First-principles data

Q: What does HISS give for an As vacancy decorated with 2 F atoms in the interfacial region of Al₂O₃ on cation-terminated In₀.₅Ga₀.₅As(001) (2.0 Å into the In₀.₅Ga₀.₅As from interface 1, its upper cation-terminated (001) face against Al₂O₃) (remark: one site in one model; one charge is only metastable; the same calculation in HSE06 missed its lab check)?
A: The +1/0 trap level above the In₀.₅Ga₀.₅As valence band edge is 1.45 eV and the +1/-1 trap level above the In₀.₅Ga₀.₅As valence band edge is 1.06 eV.